Computed values

formula, space group, method, remark, formation energy [eV per atom]
monoclinic Pd-Al compound Pd₅Al₂, C2/c, r2SCAN, -, -0.68
triclinic Fe₄Sb₄SeS₃, P1, HSE06, -, -0.02
monoclinic barium calcium cobalt nitride BaCaCoN₂, C2/m, r2SCAN, doubtful: it includes the strain energy of another functional's geometry, -0.65
tetragonal Al₄P₂BiAs, I4̄, PET-MAD-S 1.6 (machine-learned potential), -, -0.46